GGA-PBEsol gives O at the coincidence interface of Ir(111) with N-terminated TiN(111) (one solute atom per 1.02 nm², matched at 16:13 surface cells, rotated by 13.9°, TiN strained by 0.8% and 0.8%) (remark: not checked against measurements; an idealized interface, with no sites tried inside the TiN) a min E_seg vs. substitutional solute in bulk Ir (E_seg < 0: segregation favored) of -2.46 eV.